Computed values

Q: What does r2SCAN+rVV10 give for a Zn atom (in C2H5Zn; bonded to C, and to 2 O of the surface) of the adsorbed product of the step O-H* + ZnEt2 → O-ZnEt* + C2H6 on GaAs(110) with 1 ML of OH on Ga and 1 ML of H on As (1 ML = one per top-layer atom of that element) (0.74 nm⁻² coverage) (remark: the surface is metastable, as it has a lower form; the product may have lower forms)?
A: The bond length Zn-C is 1.94 Å, the shortest bond length Zn-O (to the surface) is 1.81 Å, the longest bond length Zn-O (to the surface) is 2.21 Å and the height above the adsorbate-free surface's top heavy atom is 1.0 Å.